{"compound": "InAlPAs", "space_group": "Pmm2", "system": "on the lattice of InGaPAs", "method": "TASK", "theoretical electronic band gap [eV]": 1.89}
{"compound": "HfTiGe2O8", "space_group": "I-4", "system": "at 4 GPa", "method": "PBEsol+DMFT", "theoretical electronic band gap [eV]": 3.72}
{"compound": "ordered LiHgP₀.₅Sb₀.₅", "space_group": "R3m", "method": "TM", "theoretical electronic band gap [eV]": 0.00}
{"compound": "Sr₃Bi₂Se₆", "space_group": "R-3m", "method": "HSE06", "theoretical electronic band gap [eV]": 1.24}